Computed values

Formula; Symmetry; Theory; Result
Ba2CdSeO6; Fm-3m, #225; vdW-DF-cx; "VRH shear modulus G 69.83 GPa; VRH-averaged elastic modulus E 174.1 GPa; c11 213.6 GPa; c12 64.70 GPa; c44 66.92 GPa; ν_VRH 0.246"
Ta4FeIr3; I4/mmm, #139; GGA-PBEsol; volume 15.2 Å^3/atom